PBE0-D3(BJ)/SMD//B3LYP-D4 run on breaking of the Si-C bond in a cluster model of SiC or SiCO, Si(OH)3-CH(SiH3)2, by H2O in the aqueous phase, associative pathway in pure water, 3 extra explicit H2O (remark: this method missed its lab check; in ωB97M-V/SMD it lies below a neighboring minimum, so is no barrier from that side) finished: free energy of activation from the separated reactants to the first transition state at 25 °C (Si–O bond formation with 2 hydrogen transfers) = 92.5 kJ mol⁻¹
LC-ωPBE-D3(BJ)/SMD//B3LYP-D4 run on aqueous Si(OSiH3)F2-OSiH3 + H2O2 reaction (Si–O cleaved, etchant O–O bond preserved, SiO2 cluster model), 3 additional explicit H₂O, etchant at 1 mol L⁻¹, associative reaction path (remark: this method missed its lab check; in ωB97M-V/SMD it lies below a neighboring minimum, so is no barrier from that side) finished: first transition-state free energy with respect to infinitely separated reactants (silicon–oxygen bond formation and hydrogen transfer, 25 °C) = 52.4 kJ mol⁻¹
PBE0-D3(BJ)/SMD//B3LYP-D4 run on the aqueous cleavage of the Si-Ge bond of SiH(GeH3)F-GeH3 (a cluster model of SiGe) by OH⁻, 3 further explicit waters, etchant at 1 mol/L, associative path (remark: this method missed its lab check; in ωB97M-V/SMD it lies below a neighboring minimum, so is no barrier from that side) finished: free energy of activation from the separated reactants to the first transition state at 25 °C (Si–O bond formation with 2 hydrogen transfers) = 34.5 kJ mol⁻¹
r²SCAN-D4/SMD//B3LYP-D4 run on oxidative attack by peroxyacetic acid on the Ge–H bond of GeF3-H in aqueous medium, multistep oxidation in 1 M etchant with 3 extra explicit solvent waters (remark: this method missed its lab check; no saddle was found, so a constrained structure stands in for it; in ωB97M-V/SMD it lies below a neighboring minimum, so is no barrier from that side) finished: first transition-state free energy with respect to infinitely separated reactants (germanium–oxygen bond formation and hydrogen transfer, 25 °C) = 30.7 kJ mol⁻¹
ωB97M-V/SMD//B3LYP-D4 run on oxidation of the Si–H bond in the SiGe cluster model Si(GeH3)(OH)2–H by H2O2 in aqueous solution, multistep oxidation in 1 M etchant with 3 extra explicit solvent waters (remark: this method missed its lab check; in ωB97M-V/SMD it lies below a neighboring minimum, so is no barrier from that side) finished: first transition-state free energy with respect to infinitely separated reactants (silicon–oxygen bond formation and hydrogen transfer, 25 °C) = 69.5 kJ mol⁻¹
r²SCAN-D4/SMD//B3LYP-D4 run on SiF3–CH3 + F⁻(aq) (Si–C cleavage, low-k OSG cluster model), 4 additional explicit H₂O, etchant at 1 mol L⁻¹, associative reaction path (remark: this method missed its lab check; no saddle was found, so a constrained structure stands in for it; in ωB97M-V/SMD it lies below a neighboring minimum, so is no barrier from that side) finished: ΔG_TS1 relative to the sum of the isolated reactants (Si–F bond making, T = 25 °C) = 25.7 kJ mol⁻¹
ωB97M-V/C-PCM//B3LYP-D4 run on aqueous cleavage of the Si-H bond of Si(OSiH3)(SiH3)2-H (a cluster model of silicon's native oxide) by F⁻, 3 additional explicit H₂O, etchant at 1 mol L⁻¹, associative reaction path (remark: this method missed its lab check; no saddle was found, so a constrained structure stands in for it) finished: ΔG_TS1 relative to the sum of the isolated reactants (Si–F bond making, T = 25 °C) = 48.1 kJ mol⁻¹
ωB97M-V/C-PCM//B3LYP-D4 run on aqueous-phase attack of H2O on the oxide of SiGe (modeled by the GeF3-OSiH3 cluster) with rupture of the Ge–O bond, associative pathway in pure water, 3 extra explicit H2O (remark: this method missed its lab check; no saddle was found, so a constrained structure stands in for it) finished: ΔG_TS1 relative to the sum of the isolated reactants (Ge–O bond making, T = 25 °C) = 27.1 kJ mol⁻¹
ωB97M-V/SMD//B3LYP-D4 run on H3PO4 attack on a Ge(SiH3)(OH)2-SiH3 cluster representing SiGe with Ge–Si bond rupture in aqueous medium, 3 additional explicit water molecules, 1 M etchant, direct pathway without adduct formation (remark: this method missed its lab check; no saddle was found, so a constrained structure stands in for it) finished: G_rel(TS1) for Ge-O formation, Ge-Si scission and H transfer (T = 25 °C, separated reactants = 0) = 158.7 kJ mol⁻¹
r²SCAN-D4/SMD//B3LYP-D4 run on HF attack on a Ge(SiH3)2F-SiH3 cluster representing SiGe with Ge–Si bond rupture in aqueous medium, 3 additional explicit H₂O, etchant at 1 mol L⁻¹, associative reaction path (remark: this method missed its lab check; in ωB97M-V/SMD it lies below a neighboring minimum, so is no barrier from that side) finished: first transition-state free energy with respect to infinitely separated reactants (germanium–fluorine bond formation and hydrogen transfer, 25 °C) = 25.8 kJ mol⁻¹
PBE0-D3(BJ)/SMD//B3LYP-D4 run on aqueous cleavage of the Ge-Ge bond of GeH2(GeH3)-GeH3 (a cluster model of germanium) by water (helped by ethylenediamine), 3 additional explicit water molecules, 1 M etchant, direct pathway without adduct formation (remark: this method missed its lab check; no saddle was found, so a constrained structure stands in for it) finished: Gibbs energy of the first transition state relative to the separated reactants (Ge-O forms, Ge-Ge breaks and 2 H transfers, 25 °C) = 120.7 kJ/mol
ωB97M-V/SMD//B3LYP-D4 run on aqueous oxidation of the Si-Si bond of Si(AsH2)(SiH3)(OH)-SiH3 (a cluster model of silicon with arsenic) by H2O2, multistep oxidation in 1 M etchant with 3 extra explicit solvent waters (remark: this method missed its lab check; in ωB97M-V/SMD it lies below a neighboring minimum, so is no barrier from that side) finished: first transition-state free energy with respect to infinitely separated reactants (silicon–oxygen bond formation and hydrogen transfer, 25 °C) = 69.5 kJ mol⁻¹